Computed values

1. c-silicon, complex of an interstitial fluorine atom and substitutional gold, charge -1, C1 but nearly Cs symmetry, local vibrational mode: the only one, mainly a stretch of Si-F: r2SCAN harmonic frequency shift on substituting ³⁰Si for ²⁸Si at a neighboring site 1.63 Å from the defect F atom -10.0 1/cm